When HfO2 (Pbcn) (temperature: 300, grain: 20) is calculated with hybrid DFT (HSE06), the lattice thermal conductivity in its best direction at 300 K by the Boltzmann equation in HSE06 is 16.30 W/(m K), the mean lattice thermal conductivity with one isotope of each element at 300 K by the Boltzmann equation in HSE06 is 14.45 W/(m K), the share of the heat-carrying phonons' scattering that is by four-phonon collisions at 300 K by the Boltzmann equation in HSE06 is 3.0 %, the free path beyond which half of the heat is carried at 300 K by the Boltzmann equation in HSE06 is 48.0 nm, the lattice thermal conductivity along a at 300 K by the Boltzmann equation in HSE06 is 16.03 W/(m K) and the lattice thermal conductivity along b at 300 K by the Boltzmann equation in HSE06 is 10.75 W/(m K). In the lab, HfO2 (monoclinic, P21/c) shows a thermal conductivity of 1.14 W/(m K).